{"formula": "InGa3BP5", "sg": "R3m", "xc": "PBEsol", "volume [Å³/atom]": 19.4}
{"formula": "MnP-type nickel monosilicide", "xc": "PBEsol", "electron-phonon coupling constant λ": 0.211, "electrons' mean free path at 300 K [nm]": 15.17}
{"formula": "Y2IrGa3", "sg": "Cm", "xc": "HSE06", "density of states within about 0.2 eV of the Fermi level [states/eV per atom]": 0.454}
{"formula": "Mg3BeAs2O", "sg": "P4/mmm, #123", "xc": "r2SCAN", "remark": "doubtful: the gap is so narrow that the bands may be crossed or inverted", "theoretical band gap [eV]": 0.11}
{"formula": "Sn3Si5GeC3", "sg": "Cm, #8", "xc": "LDA", "volume [Å³/atom]": 17.9}
{"formula": "MgY3GaSi", "sg": "I4/mmm, #139", "xc": "HSE06", "theoretical band gap [eV]": 0.00}
{"formula": "CaFeOTe", "sg": "P21/m", "xc": "TASK", "net magnetic moment [μB/atom]": 0.00}
{"formula": "NaRhF6", "sg": "R-3", "xc": "LDA", "net magnetic moment [μB/atom]": 0.25}